First-principles data

r²SCAN predicts that the (101̄) surface plane of Ga₂Fe₈Si (C2/m) has a work function Φ of 4.20 eV.